Calculated properties

gaseous SnMe3(OMe), name: methoxotrimethyltin
functional: binary-encounter-Bethe (BEB) theory on G0W0 levels//ωB97X-D3(BJ)
remark: not checked against measurements
total cross section for ionization by electron impact at 70 eV: 18.7 Å²
total cross section for ionization by electron impact at 100 eV: 18.1 Å²
total cross section for ionization by electron impact at 200 eV: 14.2 Å²
total cross section for ionization by electron impact at 500 eV: 8.21 Å²
total cross section for ionization by electron impact at 1000 eV: 4.95 Å²

otherwise bare GaN(10$\bar{1}$0), reaction Cl* + H* → HCl(g) (recombinative desorption) at two top atoms that face each other across a trough (Ga-Cl and N-H), surface supercell of 1.32 nm²
functional: rev-vdW-DF2//r2SCAN+rVV10
remark: r2SCAN+rVV10 missed its lab check on barriers; no saddle was found
E$_a$: 2.62 eV

β-Si$_3$N$_4$(0001) passivated by 6.0 NH$_2$ and 6.0 NH per nm², etch step (*N)2(*NH)SiF + HF(g) → (*N)(*NH)SiF2 + *NH (HF breaking the Si-N back bond (to *N)), cell area 1.50 nm²
functional: RPBE//r2SCAN+rVV10
remark: not checked against measurements
adsorption energy of the unreacted molecule (negative = exothermic): -0.40 eV
ΔE$_{rxn}$ (separated reactants → product): 0.89 eV
best-site reaction energy, ΔE$_r$, with the separated reactants as the zero of energy: 0.22 eV

reaction Pt(CH3)3(Cp)* → Pt(CH3)2(Cp)* + CH3* on Si-terminated PtSi(011) (axes b < a < c) precovered with 3.8 N(CH3)2 per nm², A = 1.58 nm²
functional: harmonic transition-state theory on RPBE//rev-vdW-DF2
remark: may be too fast, as any rise to the separated fragments isn't counted
common logarithm of the reaction probability per surface collision from the gas phase at 300 °C, layer blocking not included: -22.9

pristine Cu(100), surface Cu atom (bonded to 8 Cu, and to C and W of the adsorbate; 0.1 Å above the adsorbate-free surface's top heavy atom; one of 4 alike) beside reacted W(CO)6 (split into C5O5W (on Cu) and CO (on Cu)), θ = 0.99 nm⁻²
functional: RPBE ΔSCF on r2SCAN+rVV10 geometries
remark: its lab check passed, but had no case like this; other products may be lower
Cu 2p3/2 BE (vs. E$_F$, one-point calibration to experiment): 932.79 eV
Cu 2p3/2 relative binding energy (substrate line set to zero): -0.02 eV

gaseous Pt(vtms)(CO)2⁺, doublet, cation of: dicarbonyl(vinyltrimethylsilane)platinum
functional: ωB97X-D3(BJ)
minimum center–ligand bond length r(Pt–C): 1.955 Å
maximum centre-to-ligand Pt–C distance: 2.233 Å
C–Pt–C valence angle: 98 degrees
smallest C-Pt-vtms angle: 107 degrees
largest C-Pt-vtms angle: 154 degrees

amorphous multicomponent oxide with In, Ga and Zn cations in a mole ratio of 1:2:1, Ga atom (neighbours O at 1.84, 1.86 and 1.87 Å; H at 1.60 Å; nearest metal Zn at 3.01 Å; 1.6 Å from the defect) at an O vacancy holding one H (charge +1; as H on metal; the missing O was bonded to 2 Ga and 1 Zn; nearest metals Ga at 1.7 Å, Zn at 2.2 Å, Ga at 2.9 Å, Ga at 3.0 Å and Zn at 3.3 Å)
functional: HSE06 ΔSCF on r2SCAN geometries
remark: not checked against measurements; a learned potential made the glass; includes a lasting rearrangement of the glass; without the cell's charged background, about 0.2 eV higher per unit of positive charge
Ga 2p binding energy relative to the average for gallium in the defect-free film: 0.07 eV

C substituting for Si close to the interface of SiO$_2$ with the polar 4H-SiC surfaces, depth 1.3 Å in a-SiO$_2$ from interface 1 with the Si face (0001) of 4H-SiC, site with 4 O neighbours
functional: r²SCAN
remark: one site in one model; shallow levels aren't counted
charge state stable throughout the bandgap of 4H-SiC: 0.00 e